{"compound": "triclinic C4H5O4NS", "space_group": "P-1, #2", "method": "r²SCAN+rVV10", "average atomic basin volume of carbon from Bader analysis [Å^3]": 8.4, "average atomic basin volume of hydrogen from Bader analysis [Å^3]": 5.1, "average atomic basin volume of oxygen from Bader analysis [Å^3]": 16.9, "average atomic basin volume of nitrogen from Bader analysis [Å^3]": 13.8, "average atomic basin volume of sulfur from Bader analysis [Å^3]": 4.1}
{"compound": "Sc3Fe4P4", "space_group": "Immm", "method": "r²SCAN", "average atomic basin volume of scandium from Bader analysis [Å^3]": 10.1, "average atomic basin volume of iron from Bader analysis [Å^3]": 11.8, "average atomic basin volume of phosphorus from Bader analysis [Å^3]": 19.0}